Sc2RuPd intermetallic (Fm-3m, #225); r²SCAN; elastic constant C44: 55.83 GPa; Poisson's ratio (Hill average): 0.324; longitudinal speed of sound in a polycrystal: 5.439 km/s; transverse speed of sound in a polycrystal: 2.778 km/s; elastic Debye temperature: 360.5 K
La4Ti3O12 (R-3), +1.6% biaxial strain in the (0001) plane, other dimensions held; GGA-PBEsol; hole mass (harmonic mean over directions): 1.208 m_e; energy relative to the unstrained cell: 7.382 meV/atom; mean in-plane stress, positive in tension: 6.344 GPa
MnTaNb intermetallic (P3m1, #156); MS1; density of states within about 0.2 eV of the Fermi level: 0.699 states/eV per atom; mean Fermi velocity: 4.638 10⁵ m/s
Pt7Ni5 intermetallic (Pmm2, #25), biaxially strained by -1% in the (010) plane; r²SCAN; net moment: 0.55 μB per atom
Li2PbNb2O7 (I4/mmm); r²SCAN; calculated band gap: 1.96 eV
La3Pd4Cu4 (Immm); r²SCAN; energy of formation: -0.53 eV per atom
Lu2ScAlO6 (lutetium scandium aluminum oxide) (C2/m, #12), -3% [010] uniaxial strain; r²SCAN; lattice constant a: 9.309 Å; lattice constant b: 5.204 Å; lattice constant c: 5.351 Å; density: 7.897 g/cm³; mean distance to the nearest neighbour: 1.967 Å; shortest distance from Lu to its first shell of neighbours: 2.180 Å
NaH3NBr (P21, #4); MACE-MPA-0+D3(BJ) (machine-learned potential); lowest optical phonon at the zone centre (negative if imaginary): 49.74 cm⁻¹